HSE06 ΔSCF on r2SCAN+rVV10 geometries predicts that a Cl atom (in Cl3Hf; bonded to Hf; one of 3 alike) of reacted HfCl4 (split into Cl3Hf (on O) and Cl (on Si)) on dried a-SiO₂ slab with a free OH coverage of 1.4 nm⁻² and strained Si exposed at the surface (at a coverage of 0.69/nm²) (remark: its lab check passed, but had no case like this; one small patch, and a learned potential made the glass; the surface is metastable, as it has a lower form; other products may be lower) has a Cl 2p3/2 core-level binding energy (CLBE, from the surface's pre-adsorption vacuum level, aligned to one measured peak) of 205.42 eV.
ωB97M-V//ωB97X-D3(BJ) predicts that TaCl₄Br → TaCl₃Br + Cl (gas phase) (remark: not checked against measurements) has a bond dissociation energy (BDE) at 0 K of 3.49 eV.
B2GP-PLYP-D3(BJ)//ωB97X-D3(BJ) gives the gas-phase ion-pair formation e⁻ + CH3CHF2 → CH3CHF⁺ + F⁻ + e⁻ (parent molecule: 1,1-difluoroethane) (remark: not checked against measurements) a thermochemical threshold at 0 K of 9.58 eV.
LAK on r2SCAN geometries gives an O atom (bonded to 2 In and 1 Ga; 3.67 Å from the defect) at an O vacancy (charge 0; the missing O was bonded to 4 In; nearest metals In at 1.8 Å, In at 2.2 Å, In at 2.3 Å, In at 2.4 Å and Ga at 3.6 Å) in amorphous In-Ga oxide (In:Ga = 3:1) (remark: such values missed their lab check; a learned potential made the glass) a C_Q (e²qQ/h) of ¹⁷O of 5.62 MHz.